Calculated properties

cubic ZrIr₃ (100)/pyrochlore lanthanum stannate (100) | r²SCAN+rVV10 | closest atomic contact across the interface 1.99 Å